SCAN run on Co7Sn in Fm-3m, no. 225, on the lattice of Pd7Sn finished: calculated band gap E_g = 0.00 eV